Compound  Case  Functional  Remark  Calculated mean energy of the second-lowest minority-spin impurity band in the gap above the valence band edge [eV]  Calculated bottom of the second-lowest minority-spin impurity band in the gap above the valence band edge [eV]  Calculated top of the second-lowest in-gap impurity band (minority spin) vs. VBM [eV]  Filling of the second-lowest minority-spin impurity band in the gap [%]  Cd character of the second-lowest minority-spin in-gap impurity band [%]  Contribution from atoms neighbouring the Cd impurity to the second-lowest-lying minority-spin defect band in the gap [%]
4H polytype of SiC (P6₃mc) in which cadmium occupies 1.56% of the carbon sites (7.6×10²⁰ dopants per cm³)  periodic neutral impurity centers of 3m symmetry, hexagonal site with a first shell of 4 Si, pristine r2SCAN lattice vectors, non-SOC calculation  r2SCAN  not checked against measurements  2.44  2.17  2.66  0.0  28  29
cadmium-doped silicon (Fd-3m) with a substitutional dopant concentration of 3.9×10²⁰ cm⁻³ (0.781 at.%)  non-SOC calculation, ordered array of neutral impurities, host at its undoped r2SCAN lattice constants  LAK on r2SCAN geometries  not checked against measurements; its carriers are neither clearly free nor bound; the valence band edge is ill-defined  0.43  0.30  0.57  6  19  31